Calculated properties

TiOI2 [Imm2]
functional: DFT (r2SCAN)
hole effective mass in the heaviest direction: 8.70 m_e
energy separation to the next band at the valence band maximum: 0.58 eV
minimum interband spacing to the next-higher band over near-edge electron states: 0.96 eV
smallest separation ΔE_min to the next band for near-edge hole states: 0.44 eV
mean intralayer effective mass of holes with the r²SCAN functional: 0.51 m_e

sodium tantalate [R3c]
functional: r2SCAN+rVV10
hole effective mass in the heaviest direction: 4.008 m_e
energy separation to the next band at the valence band maximum: 0.08 eV
n-type Nv*K*: 5.5

barium tellurite [R3m]
functional: DFT (r2SCAN)
hole effective mass in the heaviest direction: 1.98 m_e
energy separation to the next band at the valence band maximum: 1.72 eV
minimum interband spacing to the next-higher band over near-edge electron states: 0.00 eV
smallest separation ΔE_min to the next band for near-edge hole states: 1.64 eV
splitting between the spin-up and spin-down conduction band minima: 0.00 eV
energy separation between the VBM and the opposite-spin valence band edge: 0.00 eV

Th2RuPdBi2 [P-4m2]
functional: r2SCAN+rVV10
hole effective mass in the heaviest direction: 0.72 m_e
energy separation to the next band at the valence band maximum: 0.42 eV
minimum interband spacing to the next-higher band over near-edge electron states: 0.30 eV
smallest separation ΔE_min to the next band for near-edge hole states: 0.35 eV
averaged effective mass of the heavier carrier type (electron or hole): 0.63 m_e

LiGaSi2O6 [C2/c]
functional: DFT (r2SCAN)
hole effective mass in the heaviest direction: 28.02 m_e
energy separation to the next band at the valence band maximum: 0.20 eV
minimum interband spacing to the next-higher band over near-edge electron states: 2.55 eV
smallest separation ΔE_min to the next band for near-edge hole states: 0.07 eV
splitting between the spin-up and spin-down conduction band minima: 0.00 eV
energy separation between the VBM and the opposite-spin valence band edge: 0.00 eV

LiYS2 [P3m1]
functional: DFT (r2SCAN)
hole effective mass in the heaviest direction: 4.19 m_e
energy separation to the next band at the valence band maximum: 0.00 eV
min[E_CB2(k) − E_CB1(k)] for k near the CBM: 2.05 eV
smallest separation ΔE_min to the next band for near-edge hole states: 0.00 eV
splitting between the spin-up and spin-down conduction band minima: 0.00 eV
energy separation between the VBM and the opposite-spin valence band edge: 0.00 eV

CdI2-type zinc hydroxide
functional: r2SCAN+rVV10
hole effective mass in the heaviest direction: 2.43 m_e
energy separation to the next band at the valence band maximum: 2.36 eV
minimum interband spacing to the next-higher band over near-edge electron states: 4.10 eV
smallest separation ΔE_min to the next band for near-edge hole states: 0.00 eV
hole effective mass averaged in the layer plane: 1.09 m_e

2H-molybdenum ditelluride
functional: r2SCAN+rVV10
hole effective mass in the heaviest direction: 1.88 m_e
energy separation to the next band at the valence band maximum: 0.50 eV
minimum interband spacing to the next-higher band over near-edge electron states: 0.42 eV
smallest separation ΔE_min to the next band for near-edge hole states: 0.04 eV
averaged effective mass of the heavier carrier type (electron or hole): 1.35 m_e
electron vs. hole anisotropy contrast: 1.7

Cs2BiGaBr6 [Fm-3m]
functional: r2SCAN+rVV10
hole effective mass in the heaviest direction: 0.07 m_e
energy separation to the next band at the valence band maximum: 2.71 eV
minimum interband spacing to the next-higher band over near-edge electron states: 0.00 eV
smallest separation ΔE_min to the next band for near-edge hole states: 2.61 eV
maximum electron or hole effective mass over all directions: 0.27 m_e
max(m*_DOS,e, m*_DOS,h): 0.83 m_e

ordered Y2Sn0.5Ge1.5O7 [R-3m]
functional: DFT (r2SCAN)
hole effective mass in the heaviest direction: 46.73 m_e
energy separation to the next band at the valence band maximum: 0.34 eV
minimum interband spacing to the next-higher band over near-edge electron states: 1.26 eV
smallest separation ΔE_min to the next band for near-edge hole states: 0.13 eV
splitting between the spin-up and spin-down conduction band minima: 0.00 eV
energy separation between the VBM and the opposite-spin valence band edge: 0.00 eV

beta-germanium nitride
functional: DFT-PBEsol
hole effective mass in the heaviest direction: 7.81 m_e
hole DOS mass: 5.49 m_e
energy separation to the next band at the valence band maximum: 0.24 eV
smallest separation ΔE_min to the next band for near-edge hole states: 0.00 eV

LiCaSb [Pnma]
functional: DFT (r2SCAN)
hole effective mass in the heaviest direction: 0.70 m_e
energy separation to the next band at the valence band maximum: 0.19 eV
minimum interband spacing to the next-higher band over near-edge electron states: 0.00 eV
smallest separation ΔE_min to the next band for near-edge hole states: 0.11 eV
averaged effective mass of the heavier carrier type (electron or hole): 0.50 m_e

lead hafnate [R3c]
functional: DFT (r2SCAN)
hole effective mass in the heaviest direction: 1.04 m_e
energy separation to the next band at the valence band maximum: 0.57 eV
minimum interband spacing to the next-higher band over near-edge electron states: 1.26 eV
smallest separation ΔE_min to the next band for near-edge hole states: 0.43 eV

Ge4Te3I2 [P-3m1]
functional: r2SCAN+rVV10
hole effective mass in the heaviest direction: 2.70 m_e
energy separation to the next band at the valence band maximum: 0.55 eV
minimum interband spacing to the next-higher band over near-edge electron states: 0.00 eV
smallest separation ΔE_min to the next band for near-edge hole states: 0.31 eV
hole effective mass averaged in the layer plane: 0.07 m_e

Zn2P2S6 [C2/m]
functional: r2SCAN+rVV10
hole effective mass in the heaviest direction: 5.56 m_e
energy separation to the next band at the valence band maximum: 0.74 eV

ordered SiI0.5Br0.5 [P3m1]
functional: r2SCAN+rVV10
hole effective mass in the heaviest direction: 2.38 m_e
energy separation to the next band at the valence band maximum: 0.00 eV
minimum interband spacing to the next-higher band over near-edge electron states: 1.07 eV
smallest separation ΔE_min to the next band for near-edge hole states: 0.00 eV
hole effective mass averaged in the layer plane: 0.81 m_e

alpha-GeTe [R3m]
functional: r2SCAN+rVV10
hole effective mass in the heaviest direction: 0.21 m_e
energy separation to the next band at the valence band maximum: 1.61 eV
minimum interband spacing to the next-higher band over near-edge electron states: 0.23 eV
smallest separation ΔE_min to the next band for near-edge hole states: 1.48 eV
averaged effective mass of the heavier carrier type (electron or hole): 0.17 m_e
experiment: hole mass = 0.3 m_e (2e+20 carriers per cm³, density-of-states)

YCd2SbO6 [R3]
functional: DFT (r2SCAN)
hole effective mass in the heaviest direction: 4.27 m_e
hole DOS mass: 6.17 m_e
energy separation to the next band at the valence band maximum: 0.00 eV
smallest separation ΔE_min to the next band for near-edge hole states: 0.00 eV

CdCl2-type nickel iodide
functional: r2SCAN+rVV10
remark: or more
hole effective mass in the heaviest direction: 50 m_e

monoclinic Ba2BiTaO6
functional: DFT (r2SCAN)
hole effective mass in the heaviest direction: 0.49 m_e
energy separation to the next band at the valence band maximum: 1.69 eV
minimum interband spacing to the next-higher band over near-edge electron states: 0.28 eV
smallest separation ΔE_min to the next band for near-edge hole states: 1.44 eV
splitting between the spin-up and spin-down conduction band minima: 0.00 eV
energy separation between the VBM and the opposite-spin valence band edge: 0.00 eV

Li7BiO6 [R3m]
functional: DFT (r2SCAN)
hole effective mass in the heaviest direction: 5.73 m_e
energy separation to the next band at the valence band maximum: 0.38 eV
minimum interband spacing to the next-higher band over near-edge electron states: 3.33 eV
smallest separation ΔE_min to the next band for near-edge hole states: 0.26 eV
splitting between the spin-up and spin-down conduction band minima: 0.00 eV
energy separation between the VBM and the opposite-spin valence band edge: 0.00 eV

Hg3Se2Cl2 [I213]
functional: r2SCAN+rVV10
hole effective mass in the heaviest direction: 2.02 m_e
energy separation to the next band at the valence band maximum: 0.09 eV
minimum interband spacing to the next-higher band over near-edge electron states: 0.59 eV
smallest separation ΔE_min to the next band for near-edge hole states: 0.00 eV

AgAuBr2Cl2 [C2/c]
functional: DFT (r2SCAN)
hole effective mass in the heaviest direction: 10.1 m_e
energy separation to the next band at the valence band maximum: 0.34 eV
minimum interband spacing to the next-higher band over near-edge electron states: 0.30 eV
smallest separation ΔE_min to the next band for near-edge hole states: 0.02 eV
mean intralayer effective mass of holes with the r²SCAN functional: 2.57 m_e

Mn3SeS2 [Imm2]
functional: r2SCAN+rVV10
remark: or more
hole effective mass in the heaviest direction: 50 m_e

molybdomenite (lead selenite)
functional: DFT (r2SCAN)
hole effective mass in the heaviest direction: 6.765 m_e
energy separation to the next band at the valence band maximum: 0.55 eV
averaged effective mass of the heavier carrier type (electron or hole): 1.79 m_e
ratio of the larger to the smaller of the average electron and hole effective masses: 3.32

ScAl3C3 [P63/mmc]
functional: r2SCAN+rVV10
hole effective mass in the heaviest direction: 1.11 m_e
energy separation to the next band at the valence band maximum: 0.38 eV
minimum interband spacing to the next-higher band over near-edge electron states: 0.10 eV
smallest separation ΔE_min to the next band for near-edge hole states: 0.29 eV
averaged effective mass of the heavier carrier type (electron or hole): 0.39 m_e
electron vs. hole anisotropy contrast: 18.2

rock-salt BaSe [Fm-3m]
functional: r2SCAN+rVV10
hole effective mass in the heaviest direction: 0.78 m_e
energy separation to the next band at the valence band maximum: 0.00 eV
minimum interband spacing to the next-higher band over near-edge electron states: 3.38 eV
smallest separation ΔE_min to the next band for near-edge hole states: 0.00 eV

NaMgZn3P3 [R3m]
functional: DFT-PBEsol
hole effective mass in the heaviest direction: 6.65 m_e
hole DOS mass: 1.35 m_e
energy separation to the next band at the valence band maximum: 0.00 eV
smallest separation ΔE_min to the next band for near-edge hole states: 0.00 eV
n-type Nv*K*: 3.3

NaCa3Ag2P3 [Amm2]
functional: DFT (r2SCAN)
hole effective mass in the heaviest direction: 1.18 m_e
energy separation to the next band at the valence band maximum: 0.51 eV
minimum interband spacing to the next-higher band over near-edge electron states: 0.58 eV
smallest separation ΔE_min to the next band for near-edge hole states: 0.44 eV
averaged effective mass of the heavier carrier type (electron or hole): 0.27 m_e

Rb2Pd3Se4 [Fmmm]
functional: r2SCAN+rVV10
hole effective mass in the heaviest direction: 4.33 m_e
energy separation to the next band at the valence band maximum: 0.39 eV
minimum interband spacing to the next-higher band over near-edge electron states: 0.50 eV
smallest separation ΔE_min to the next band for near-edge hole states: 0.26 eV
averaged effective mass of the heavier carrier type (electron or hole): 1.54 m_e

calcium cyanamide [R-3m]
functional: r2SCAN+rVV10
hole effective mass in the heaviest direction: 1.66 m_e
energy separation to the next band at the valence band maximum: 0.00 eV
minimum interband spacing to the next-higher band over near-edge electron states: 2.53 eV
minimum vertical separation between the two highest valence bands near the VBM: 0.00 eV

Lu3InGe4O14 [R-3m]
functional: DFT (r2SCAN)
hole effective mass in the heaviest direction: 2.49 m_e
energy separation to the next band at the valence band maximum: 0.19 eV
minimum interband spacing to the next-higher band over near-edge electron states: 1.55 eV
smallest separation ΔE_min to the next band for near-edge hole states: 0.03 eV
splitting between the spin-up and spin-down conduction band minima: 0.00 eV
energy separation between the VBM and the opposite-spin valence band edge: 0.00 eV